Computed values

optB86b-vdW on r2SCAN geometries predicts that a Fe atom occupying a Ta lattice site (Fe_{Ta}) in tetragonal Ta4N3 (I4/mmm) (vacancy-ordered rock-salt structure, lowest-energy inequivalent site) (remark: not checked against measurements) has a dissolution energy of Fe with elemental bulk Fe and Ta as reference states of 1.68 eV.

HISS gives an interstitial C atom close to the interface between Al2O3 and 4H-SiC(0001) (Si-face (0001) 4H-SiC/a-Al2O3 interface 1, 3.1 Å on the Al2O3 side, bonded to 1 Al + 2 O in the +2 state and to 4 Al in the -4 state) (remark: one site in one model; a metastable level in HSE06; includes a wider rearrangement of the stack; the defect moves or rebonds away from this site; its depth differs with its charge; the same calculation in HSE06 missed its lab check) a -2/-3 CTL referenced to the 4H-SiC VBM of 1.54 eV.